W4N3 (space group I4/mmm)
functional: WC
DOS near EF (about ±0.2 eV): 0.671 states/eV per atom

AsB₃ (space group Cm)
functional: rVV10
DOS near EF (about ±0.2 eV): 0.281 states/eV per atom
avg. Fermi velocity vF: 5.292 10⁵ m/s

B82 Ni₂In, at 10 GPa
functional: SCAN
remark: doubtful: the average over energy may be far from the value at the Fermi level itself, and can even change the other way
DOS near EF (about ±0.2 eV): 0.574 states/eV per atom

Pd6GeSi2 (space group P-6), +1.5% biaxial strain in the (0001) plane
functional: DFT-PBE
remark: doubtful: the k-mesh, or the interpolation on it, may be too coarse
DOS near EF (about ±0.2 eV): 0.225 states/eV per atom

Ag (space group Im3̄m)
functional: PW91
DOS near EF (about ±0.2 eV): 0.281 states/eV per atom
avg. Fermi velocity vF: 13.96 10⁵ m/s
elastic stiffness c11: 92.00 GPa
elastic stiffness c12: 100.6 GPa
elastic stiffness c44: 59.26 GPa

WSbI (space group P6̄m2)
functional: DFT (LDA)
DOS near EF (about ±0.2 eV): 0.897 states/eV per atom

CoCu (space group Pm-3m)
functional: DFT-PBEsol
DOS near EF (about ±0.2 eV): 0.848 states/eV per atom
avg. Fermi velocity vF: 3.171 10⁵ m/s
spin polarisation in the vicinity of the Fermi level: -71.95 %
maximum spin magnetic moment on a single atom: 1.407 μB
energy difference ΔE with respect to the Cmmm phase: 74.30 meV per atom

L12 AgAu3 (space group Pm-3m), +1.5% biaxial strain in the (001) plane, other dimensions held
functional: BLYP
DOS near EF (about ±0.2 eV): 0.301 states/eV per atom
avg. Fermi velocity vF: 10.40 10⁵ m/s
E_strained − E_unstrained: 5.428 meV per atom
average in-plane normal stress (+ tensile, − compressive): 2.776 GPa